Calculated properties

MgNiC2 (space group P4/nmm, #129) by r²SCAN => VRH shear modulus G 72.15 GPa, aggregate Young's modulus Y (VRH) 186.9 GPa, C11 248.3 GPa, C12 100.2 GPa, C13 98.38 GPa, C33 282.2 GPa
CsInSe3 (space group Cc, #9) by PET-OMAD-S (machine-learned potential) => VRH shear modulus G 5.50 GPa, aggregate Young's modulus Y (VRH) 14.21 GPa, Hill-averaged Poisson ratio 0.292, aggregate compressional wave velocity VP 2.008 km/s, shear sound speed (polycrystalline) 1.089 km/s, ΘD (elastic) 110.9 K
CsK5Sb2 (space group P3m1, #156) by GGA-PBEsol => VRH shear modulus G 5.99 GPa, aggregate Young's modulus Y (VRH) 15.46 GPa, C11 22.57 GPa, C12 10.94 GPa, C13 4.78 GPa
FePd4Ni4 (space group C2/m) by SevenNet-l3i5 (machine-learned potential) => VRH shear modulus G 63.65 GPa, aggregate Young's modulus Y (VRH) 171.8 GPa, Hill-averaged Poisson ratio 0.349, aggregate compressional wave velocity VP 5.207 km/s, shear sound speed (polycrystalline) 2.505 km/s, ΘD (elastic) 356.3 K
Hf2TiPd4As4 (space group Pm, #6) by PET-OMAD-S (machine-learned potential) => VRH shear modulus G 53.97 GPa, aggregate Young's modulus Y (VRH) 143.0 GPa, Hill-averaged Poisson ratio 0.325, aggregate compressional wave velocity VP 4.572 km/s, shear sound speed (polycrystalline) 2.328 km/s, ΘD (elastic) 301.2 K
La2YIn3Te6 (space group C2/m) by SevenNet-0 (machine-learned potential) => VRH shear modulus G 11.09 GPa, aggregate Young's modulus Y (VRH) 29.20 GPa, Hill-averaged Poisson ratio 0.317, aggregate compressional wave velocity VP 2.720 km/s, shear sound speed (polycrystalline) 1.409 km/s, ΘD (elastic) 141.4 K
triiron tetraselenide (space group Fd-3m, #227) by SevenNet-0 (machine-learned potential) (remark: not the ground state) => VRH shear modulus G 25.66 GPa, aggregate Young's modulus Y (VRH) 64.58 GPa, C11 84.62 GPa, C12 24.48 GPa, C44 23.08 GPa, Hill-averaged Poisson ratio 0.258
KPrCdSe3 (space group Cmcm, #63) by MACE-MPA-0 (machine-learned potential) => VRH shear modulus G 11.41 GPa, aggregate Young's modulus Y (VRH) 29.12 GPa, Hill-averaged Poisson ratio 0.276, aggregate compressional wave velocity VP 2.815 km/s, shear sound speed (polycrystalline) 1.567 km/s, ΘD (elastic) 164.5 K
Na2MnS2 (space group Ibam, #72), at the lattice parameters of Na2CoS2 by PET-OMat-S (machine-learned potential) => VRH shear modulus G 13.83 GPa, aggregate Young's modulus Y (VRH) 35.47 GPa, Hill-averaged Poisson ratio 0.283, aggregate compressional wave velocity VP 4.069 km/s, shear sound speed (polycrystalline) 2.240 km/s, ΘD (elastic) 274.3 K
TaNi4 (space group R-3m, #166) by PET-OMat-S (machine-learned potential) => VRH shear modulus G 59.86 GPa, aggregate Young's modulus Y (VRH) 161.7 GPa, C11 261.0 GPa, C12 147.2 GPa, C13 116.0 GPa, C33 345.4 GPa
Fe4IrCoSi2 (space group P-4m2, #115) by PET-OMat-S (machine-learned potential) => VRH shear modulus G 89.60 GPa, aggregate Young's modulus Y (VRH) 236.9 GPa, C11 359.7 GPa, C12 122.7 GPa, C13 182.6 GPa, C33 304.1 GPa
Hf2Zr2Al3 (space group P6/mmm, #191) by MACE-MPA-0 (machine-learned potential) => VRH shear modulus G 51.42 GPa, aggregate Young's modulus Y (VRH) 133.5 GPa, C11 196.6 GPa, C12 69.45 GPa, C13 71.08 GPa, C33 175.9 GPa